Computed values

HfSiO$_{4}$ (amorphous), reaction Si-O + HBr → Si-Br + H-O of one molecule with one Si-O bond, at one 1.6 Å bond picked for a low transition state and for a low product, with the attacked Si bonded to 4 O, and the leaving O to 2 Si at an angle of 130° to the bond, with the molecule beside it, before it reacts by r²SCAN+rVV10 (remark: a learned potential made the glass; other bonds change too) => internuclear distance r between the attacked silicon and the leaving oxygen 1.60 Å, distance of the molecule's bromine atom from the attacked silicon atom 3.41 Å, distance between the attacking molecule's bromine and the transferring hydrogen 1.44 Å, distance between the leaving-group oxygen and the transferring hydrogen 2.67 Å
regular-density glassy SiO$_{2}$ (structure created by bond switching), reaction Si-O + H2 → Si-H + H-O of one molecule with one Si-O bond, at one 1.62 Å bond picked as typical, with the attacked Si bonded to 4 O, and the leaving O to 2 Si at an angle of 127° to the bond, with the molecule beside it, before it reacts by r²SCAN+rVV10 (remark: the glass is a bond-switching model) => internuclear distance r between the attacked silicon and the leaving oxygen 1.62 Å, distance between the attacked Si and the attacking H of the molecule 4.38 Å, distance between the molecule's attacking and transferred hydrogen atoms 0.74 Å, distance between the leaving-group oxygen and the transferring hydrogen 4.85 Å
Zn$_{2}$SiO$_{4}$ (amorphous), reaction Si-O + H2 → Si-H + H-O of one molecule with one Si-O bond, at one 1.65 Å bond picked for a low product, with the attacked Si bonded to 4 O, and the leaving O to 1 Si and 2 Zn at angles of 91° and 111° to the bond, with the molecule beside it, before it reacts by r²SCAN+rVV10 (remark: a learned potential made the glass) => internuclear distance r between the attacked silicon and the leaving oxygen 1.65 Å, distance between the attacked Si and the attacking H of the molecule 2.88 Å, distance between the molecule's attacking and transferred hydrogen atoms 0.75 Å, distance between the leaving-group oxygen and the transferring hydrogen 2.45 Å
Hf$_{2}$Si$_{2}$O$_{5}$N$_{2}$ (amorphous), reaction Si-O + HBr → Si-Br + H-O of one molecule with one Si-O bond, at one 1.6 Å bond picked for a low transition state and for a low product, with the attacked Si bonded to 3 O and 1 N, and the leaving O to 1 Si and 1 Hf at an angle of 137° to the bond, at the transition state by r²SCAN+rVV10 (remark: a learned potential made the glass; the highest of 2 saddles; the attacked bond doesn't fully break) => internuclear distance r between the attacked silicon and the leaving oxygen 1.71 Å, distance of the molecule's bromine atom from the attacked silicon atom 2.81 Å, distance between the attacking molecule's bromine and the transferring hydrogen 2.00 Å, distance between the leaving-group oxygen and the transferring hydrogen 1.02 Å
amorphous Al2SiO5, reaction Si-O + HCl → Si-Cl + H-O of one molecule with one Si-O bond, at one 1.63 Å bond picked as typical, with the attacked Si bonded to 4 O, and the leaving O to 2 Si at an angle of 137° to the bond, with the molecule beside it, before it reacts by r²SCAN+rVV10 (remark: a learned potential made the glass; other bonds change too) => internuclear distance r between the attacked silicon and the leaving oxygen 1.59 Å, distance of the molecule's chlorine atom from the attacked silicon atom 3.13 Å, distance between the attacking molecule's chlorine and the transferring hydrogen 1.29 Å, distance between the leaving-group oxygen and the transferring hydrogen 2.93 Å